| Crystal | Space group | Functional | Remark | Result |
|---|---|---|---|---|
| CdHgIn2F10 | P-1, #2 | SevenNet-0 (machine-learned potential) | without LO-TO splitting | highest phonon wavenumber at q = 0 (without LO–TO splitting) 511 cm^-1 |
| PdPt5Ag2 | Immm, #71 | HISS | - | calculated electronic band gap 0.00 eV |